Q: What does DFT-r2SCAN give for C1 Fe2 Ge2 Hf1 Y1 (Cm)?
A: The minimum first-shell coordination distance d_min of Y is 2.574 angstrom and the maximum distance from Y to its first-shell neighbors is 2.574 angstrom.

Q: What does DFT-r2SCAN give for N2 Sc1 Y1 (C2)?
A: The minimum first-shell coordination distance d_min of Y is 2.348 angstrom and the maximum distance from Y to its first-shell neighbors is 2.425 angstrom.

Q: What does DFT-r2SCAN give for Ru2 Y3 Zn4 (C2/m)?
A: The minimum first-shell coordination distance d_min of Y is 2.865 angstrom and the maximum distance from Y to its first-shell neighbors is 3.781 angstrom.

Task: estimate the DFT-HSE06 result for Fr3 Lu2 S6 Y1 (C2/m).
Answer: minimum first-shell coordination distance d_min of Y 2.772 angstrom and maximum distance from Y to its first-shell neighbors 2.773 angstrom

Q: What does DFT-r2SCAN give for Co2 Mg3 Y4 (P2/m)?
A: The minimum first-shell coordination distance d_min of Y is 2.679 angstrom and the maximum distance from Y to its first-shell neighbors is 2.904 angstrom.

Task: estimate the DFT-r2SCAN result for Y5O7 (C2/m).
Answer: minimum first-shell coordination distance d_min of Y 2.211 angstrom and maximum distance from Y to its first-shell neighbors 2.502 angstrom

Q: What does DFT-HSE06 give for Bi1 O2 Sr2 Te3 Y1 (Cm)?
A: The minimum first-shell coordination distance d_min of Y is 2.032 angstrom and the maximum distance from Y to its first-shell neighbors is 2.032 angstrom.

Task: estimate the DFT-HSE06 result for Sn1 Te4 Y2 (Cm).
Answer: minimum first-shell coordination distance d_min of Y 3.027 angstrom and maximum distance from Y to its first-shell neighbors 3.163 angstrom

Task: estimate the DFT-r2SCAN result for Al1 Pt6 Y2 (C2/m).
Answer: minimum first-shell coordination distance d_min of Y 2.958 angstrom and maximum distance from Y to its first-shell neighbors 3.698 angstrom

Q: What does DFT-r2SCAN give for YScSe2O6F2 (Pm)?
A: The minimum first-shell coordination distance d_min of Y is 2.130 angstrom and the maximum distance from Y to its first-shell neighbors is 2.355 angstrom.

Q: What does DFT-HSE06 give for La2YScO6 (P21/c)?
A: The minimum first-shell coordination distance d_min of Y is 2.230 angstrom and the maximum distance from Y to its first-shell neighbors is 2.260 angstrom.